Computed values

With SCAN, we obtain for B3 BeTe a volume per atom of 22 Å^3/atom.